Compound  Space group  Functional  Formation energy from the elements [eV per atom]
Ac2CuGa  #225  PBEsol  -0.24